DFT results

We ran r2SCAN on an O atom (bonded to 1 In and 2 Ga; 2.70 Å from the defect) at an O vacancy (charge +2; the missing O was bonded to 3 In and 1 Ga; nearest metals In at 2.0 Å, In at 2.2 Å, Ga at 2.8 Å, In at 2.8 Å and In at 3.5 Å) in amorphous InGaZnO4 (cooled at 270 K/ps) (remark: such values missed their lab check; a learned potential made the glass; the structure isn't a minimum in HSE06; includes a lasting rearrangement of the glass) and found that its ¹⁷O quadrupolar coupling constant C_Q is 6.35 MHz and its EFG asymmetry parameter η is 0.42.